Computed values

When Au2BiO4Sc in P-3m1 is calculated with mBJ, the hole mass (harmonic mean over directions) is 0.640 m_e.